Calculated properties

When dihafnium silicide in I4/mcm, #140 is calculated with DFT (r2SCAN), the E_f is -0.79 eV/atom. In experiments on it, the formation enthalpy is -190 kJ/mol (298 K).